Simulation summary

hexagonal La2O3(0001) hydroxylated to 10.0 OH groups/nm², C atom (in C2H5Al; bonded to 2 H, C and Al) of the adsorbed product of the step O-H* + O-AlEt2* → (O)2AlEt* + C2H6 (earlier: AlEt3 monomer binds at O-H and loses Et as C2H6), surface coverage 0.83 nm⁻²; r2SCAN ΔSCF on r2SCAN+rVV10 geometries (remark: not checked against measurements; one of several forms of this termination; the surface is metastable, as it has a lower form; the product may have lower forms); C 1s ΔBE (initial state) relative to C bonded to Al, C and 2 H in gaseous AlEt3: -1.29 eV